Computed values

N on O's site near the interface of amorphous Al2O3 on β-Ga2O3(-201), depth 3.3 Å in β-Ga₂O₃ (from interface 1) / r²SCAN (remark: one site in one model; the same calculation in HSE06 missed its lab check) / defect transition energy (+2/0) measured upward from the top of the β-Ga₂O₃ valence band: 0.74 eV / defect transition energy (0/-1) measured upward from the top of the β-Ga₂O₃ valence band: 1.95 eV